First-principles data

hexagonal RbAgS in P6̄m2, #187 / MS0 / hole conductivity effective mass (directional harmonic mean): 0.375 m_e
In2SSe2 in Imm2 / GGA-PBEsol (remark: doubtful) / mean clamped-ion dielectric constant: 7.835 / zero-frequency electronic refractive index (directional average): 2.799
ZrCo3B in Pm-3m, on the lattice of ZrRh3B / r²SCAN / mean NN distance: 2.225 Å / average distance from the Co site to its 2 nearest neighbors: 2.055 Å
monoclinic Y₄PbGe₇ in Cm, #8 / MACE-MPA-0 (machine-learned potential) / compression modulus: 57 GPa
orthorhombic Ca₂MgO₃ in Immm, #71, at p = 4.5 GPa / r²SCAN / frequency of the lowest Γ-point optical mode (negative values denote imaginary frequencies): 92.42 cm^-1 / mean clamped-ion dielectric constant: 3.443 / zero-frequency electronic refractive index (directional average): 1.855
MgZn3S2Se2 in R3m, +0.5% uniaxial strain along [0001] / GGA-PBEsol / static relative permittivity: 9
cubic ZrPtCuAl in F4̄3m, #216 / GGA-PBEsol (remark: without LO-TO splitting) / ω_max(Γ): 252 cm^-1
hexagonal Sc₃CuZn₃Si₂ in P6̄2m, #189 / BEEF-vdW / formation enthalpy: -0.6 eV/atom